| Crystal | Symmetry | Case | Theory | Remark | Energy of substitution [eV] |
|---|---|---|---|---|---|
| K5CuSb2 | R-3m | Zn substituting for Cu (ZnCu), on 1 of 4 sublattice sites | r2SCAN | doubtful | 0.54 |
| Ti4AuAsN2 | P-6m2 | P substituting for As (PAs), on 1 of 4 sublattice sites | rMS-RPBEl | doubtful: it includes the strain energy of another functional's geometry | -0.43 |
| CaAl2S4 | I422 | Ba substituting for Ca, 1 in 4 | r2SCAN | - | -0.69 |
| Mg2Ir5GaB2 | P4/mbm | In substituting for Ga (InGa), on 1 of 4 sublattice sites | r2SCAN+rVV10 | - | 1.37 |
| wurtzstannite Cu2ZnSnS4 | - | I substituting for S (IS) (site 3 of 3), on 1 of 16 sublattice sites | PBEsol | - | 1.08 |
| HfPt9Sn2 | P4/mmm | Au substituting for Pt (AuPt) (site 3 of 4), on 1 of 36 sublattice sites | optB88-vdW | doubtful: it includes the strain energy of another functional's geometry | 0.55 |
| Cd3STe2 | P1 | As substituting for Te (AsTe) (site 1 of 4), on 1 of 8 sublattice sites | PBEsol | - | 1.27 |
| Fe3Ge | Fm-3m | Mn substituting for Ge (MnGe), on 1 of 8 sublattice sites | PET-OMat-S (machine-learned potential) | - | 0.63 |
| galena (PbS) | Fm-3m | Ta substituting for Pb, 1 in 16 | LAK | doubtful: it includes the strain energy of another functional's geometry | 2.56 |
| ScRhAu2 | I-4m2 | Pd substituting for Au (site 2 of 2), 1 in 16 | rev-vdW-DF2 | doubtful: it includes the strain energy of another functional's geometry | 0.04 |
| Hf4Co7Ge6 | Im-3m | Ni substituting for Co (NiCo) (6-fold site), on 1 of 14 sublattice sites | SevenNet-l3i5 (machine-learned potential) | - | -0.17 |
| ordered MgHf0.5Zr0.5N2 | P2/m | Y substituting for Zr (YZr), on 1 of 4 sublattice sites | HSE06 | - | 2.89 |
| Cu2CdSnS2Se2 | Fmm2 | I substituting for Se (ISe), on 1 of 8 sublattice sites | r2SCAN+SOC | doubtful: it includes the strain energy of another functional's geometry | 1.04 |
| Ru6CoCuAl8 | P4/mmm | Au substituting for Co (AuCo), on 1 of 4 sublattice sites | PBEsol | - | -0.33 |
| NpOs2Si2 | I4/mmm | Cu substituting for Os, 1 in 10 | PBEsol | - | 0.57 |
| NiB | C2/c | Ga substituting for B, 1 in 16 | r2SCAN | - | 1.90 |